DFT results

When SiHCl3 adsorbed on W(110) is calculated with detailed balance with unit sticking on rev-vdW-DF2 (remark: this method missed its lab check on binding energies; some starts fell apart, so it may be short-lived), the log10(k_des/s⁻¹) at 200 °C is 10.8, the log10(k_des/s⁻¹) at 300 °C is 11.6 and the log10(k_des/s⁻¹) at 400 °C is 12.2. We ran detailed balance with unit sticking on r2SCAN+rVV10//rev-vdW-DF2 on O2(ads) on Mo3Si(110) with Si termination (remark: the same calculation in rev-vdW-DF2 missed its lab check on binding energies) and found that its log10(k_des/s⁻¹) at 200 °C is -8.0, its log10(k_des/s⁻¹) at 300 °C is -3.8 and its log10(k_des/s⁻¹) at 400 °C is -0.8. When RuH2(PF3)4 adsorbed on CsCl-type RuSi(110) with Ru/Si termination is calculated with detailed balance with unit sticking on r2SCAN+rVV10//rev-vdW-DF2 (remark: the same calculation in rev-vdW-DF2 missed its lab check on binding energies), the log10(k_des/s⁻¹) at 200 °C is 7.0, the log10(k_des/s⁻¹) at 300 °C is 9.1 and the log10(k_des/s⁻¹) at 400 °C is 10.5. When CH3OH on the Al/Ir-terminated (110) surface of IrAl is calculated with detailed balance with unit sticking on rev-vdW-DF2 (remark: this method missed its lab check on binding energies), the log10(k_des/s⁻¹) at 200 °C is 8.5, the log10(k_des/s⁻¹) at 300 °C is 9.8 and the log10(k_des/s⁻¹) at 400 °C is 10.6. When CH3CN(ads) on the mixed Ni–Si termination of NiSi(010) (unit cell edges b < a < c) is calculated with detailed balance with unit sticking on optB88-vdW//rev-vdW-DF2 (remark: the same calculation in rev-vdW-DF2 missed its lab check on binding energies), the log10(k_des/s⁻¹) at 200 °C is -0.9, the log10(k_des/s⁻¹) at 300 °C is 2.2 and the log10(k_des/s⁻¹) at 400 °C is 4.3. When Al(CH3CH(CH3)O)(CH3)2/γ-TiAl(110) (Al termination) is calculated with detailed balance with unit sticking on r2SCAN+rVV10//rev-vdW-DF2 (remark: the same calculation in rev-vdW-DF2 missed its lab check on binding energies; the slab's lower magnetic state isn't used), the log10(k_des/s⁻¹) at 200 °C is -2.7, the log10(k_des/s⁻¹) at 300 °C is 1.1 and the log10(k_des/s⁻¹) at 400 °C is 3.8. We ran detailed balance with unit sticking on rev-vdW-DF2 on Si-terminated hexagonal MoSi2(10-11) with adsorbed MoOBr3 (remark: this method missed its lab check on binding energies; the surface itself rearranges; some starts fell apart, so it may be short-lived) and found that its log10(k_des/s⁻¹) at 200 °C is -16.4, its log10(k_des/s⁻¹) at 300 °C is -10.2 and its log10(k_des/s⁻¹) at 400 °C is -5.8. We ran detailed balance with unit sticking on RPBE//rev-vdW-DF2 on CH3NHCCH adsorbed on Al/Co-terminated CoAl(110) (remark: the same calculation in rev-vdW-DF2 missed its lab check on binding energies) and found that its log10(k_des/s⁻¹) at 200 °C is -5.9, its log10(k_des/s⁻¹) at 300 °C is -1.8 and its log10(k_des/s⁻¹) at 400 °C is 1.1. When the SiI3N(C(CH3)(NCH3))(CH3) adsorbate on Co–Si-terminated CoSi(100) is calculated with detailed balance with unit sticking on r2SCAN+rVV10//rev-vdW-DF2 (remark: the same calculation in rev-vdW-DF2 missed its lab check on binding energies; a lower, chelated state may have been missed; some starts fell apart, so it may be short-lived; the slab's lower magnetic state isn't used), the log10(k_des/s⁻¹) at 200 °C is -2.3, the log10(k_des/s⁻¹) at 300 °C is 1.8 and the log10(k_des/s⁻¹) at 400 °C is 4.7. We ran detailed balance with unit sticking on r2SCAN+rVV10//rev-vdW-DF2 on MoO2 adsorbed on the Mo (110) facet (remark: the same calculation in rev-vdW-DF2 missed its lab check on binding energies; some starts fell apart, so it may be short-lived) and found that its log10(k_des/s⁻¹) at 200 °C is -51.3, its log10(k_des/s⁻¹) at 300 °C is -39.1 and its log10(k_des/s⁻¹) at 400 °C is -30.6. We ran detailed balance with unit sticking on rev-vdW-DF2 on CH3CHNCH3 on the Si-terminated IrSi(011) surface (axes b < a < c) (remark: this method missed its lab check on binding energies) and found that its log10(k_des/s⁻¹) at 200 °C is 0.1, its log10(k_des/s⁻¹) at 300 °C is 3.0 and its log10(k_des/s⁻¹) at 400 °C is 5.1. When N2H4 adsorbed on the Ru (10-15) facet is calculated with detailed balance with unit sticking on optB88-vdW//rev-vdW-DF2 (remark: the same calculation in rev-vdW-DF2 missed its lab check on binding energies), the log10(k_des/s⁻¹) at 200 °C is -3.6, the log10(k_des/s⁻¹) at 300 °C is -0.1 and the log10(k_des/s⁻¹) at 400 °C is 2.4.